Simulation summary

RPBE gives Mo-decorated Σ11 (113)[1-10] STGB of FCC Rh (solute coverage 1.19 atoms/nm²) (remark: the same calculation in r2SCAN missed its lab check; the solute's site lies off the boundary plane) a segregation energy at the most stable site, relative to the most stable site in bulk Rh (negative = bound) of -0.01 eV.
RPBE predicts that Sn diffusion along the coincidence interface of Rh(111) with Si-terminated 3C-SiC(111) (commensurate 4:3 interface supercell, rotated 30°, SiC strained 0.7%/0.7%) (remark: the same calculation in r2SCAN missed its lab check; an idealized interface) has a segregation energy relative to the most stable site in bulk Rh (negative = favourable) of -0.12 eV.
RPBE gives P diffusion along the coincidence interface of Rh(111) with Ti-terminated TiN(111) (matched at 16:13 surface cells, rotated by 13.9°, TiN strained by -0.4% and -0.4%) (remark: the same calculation in r2SCAN missed its lab check; an idealized interface; may depend on the cell's width) a segregation energy relative to the most stable site in bulk Rh (negative = favourable) of -0.62 eV.
r²SCAN predicts that C diffusion along the coincidence interface of Rh(111) with bcc Ta(110) (6:5 interface supercell, azimuthal rotation 19.5°, misfit strain of -0.4% and -2.4% taken up by Ta) (remark: this method missed its lab check; an idealized interface; metastable, as the host can rebuild around the defect; the defect probably lies lower away from the interface) has a segregation energy relative to the most stable site in bulk Rh (negative = favourable) of -0.97 eV.
r²SCAN gives H diffusion along the coincidence interface of Rh(111) with N-terminated wurtzite AlN(000-1) (commensurate 4:3 interface supercell, rotated 30°, AlN strained -0.1%/-0.1%) (remark: this method missed its lab check; an idealized interface) a segregation energy relative to the most stable site in bulk Rh (negative = favourable) of -0.09 eV.
GGA-PBEsol gives H diffusion along the coincidence interface of Rh(111) with β-Si3N4(0001) (matched at 25:3 surface cells, rotated by 30°, Si3N4 strained by 2% and 2%) (remark: the same calculation in r2SCAN missed its lab check; an idealized interface) a segregation energy relative to the most stable site in bulk Rh (negative = favourable) of -0.61 eV.
r²SCAN gives Si transport along the coincidence interface of Rh(111) with TaN(0001) of WC type, Ta-terminated (commensurate 16:13 interface supercell, rotated 13.9°, TaN strained 1.5%/1.5%) (remark: this method missed its lab check; an idealized interface; may depend on the cell's width; metastable, as the host can rebuild around the defect) a segregation energy relative to the most stable site in bulk Rh (negative = favourable) of 0.00 eV.